Simulation summary

Q: What does DFT-r2SCAN give for La3Ag2Ga4 (C2/m)?
A: The permittivity at 633 nm (ε1) is -3.1 and the permittivity at 633 nm (ε2) is 23.

Task: estimate the DFT-r2SCAN result for Ba3Pt4As4 (Immm).
Answer: permittivity at 633 nm (ε1) -2.0 and permittivity at 633 nm (ε2) 11

Q: What does DFT-r2SCAN give for ScAgZn<sub>14</sub> (Amm2, No. 38)?
A: The permittivity at 633 nm (ε1) is -19 and the permittivity at 633 nm (ε2) is 31.

Task: estimate the DFT-r2SCAN result for CrMnAl<sub>2</sub> (P4mm, No. 99).
Answer: permittivity at 633 nm (ε1) 4.2 and permittivity at 633 nm (ε2) 24

Q: What does DFT-r2SCAN give for Y<sub>3</sub>Ag<sub>4</sub>Zn<sub>4</sub> (Immm, No. 71)?
A: The permittivity at 633 nm (ε1) is -10 and the permittivity at 633 nm (ε2) is 9.5.

Task: estimate the DFT-r2SCAN result for Ca5Zn4Sn (P4/mmm).
Answer: permittivity at 633 nm (ε1) -5.3 and permittivity at 633 nm (ε2) 10

Q: What does DFT-r2SCAN give for Ti<sub>4</sub>Mn<sub>3</sub>Ga (P4/mmm, No. 123)?
A: The permittivity at 633 nm (ε1) is 10 and the permittivity at 633 nm (ε2) is 27.

Q: What does DFT-r2SCAN give for Sc<sub>2</sub>Zn<sub>5</sub>Ga (Cmcm, No. 63)?
A: The permittivity at 633 nm (ε1) is -6.8 and the permittivity at 633 nm (ε2) is 15.

Q: What does DFT-r2SCAN give for V<sub>8</sub>N (P4<sub>2</sub>/mnm, No. 136)?
A: The permittivity at 633 nm (ε1) is 0.62 and the permittivity at 633 nm (ε2) is 26.

Q: What does DFT-r2SCAN give for VAgAl<sub>2</sub> (P4/mmm, No. 123)?
A: The permittivity at 633 nm (ε1) is 2.1 and the permittivity at 633 nm (ε2) is 21.

Q: What does DFT-r2SCAN give for Sc<sub>5</sub>Si<sub>2</sub>Sb<sub>2</sub> (Cmce, No. 64)?
A: The permittivity at 633 nm (ε1) is 3.5 and the permittivity at 633 nm (ε2) is 16.

Q: What does DFT-r2SCAN give for AuSnSe2 (R-3m)?
A: The permittivity at 633 nm (ε1) is 4.3 and the permittivity at 633 nm (ε2) is 14.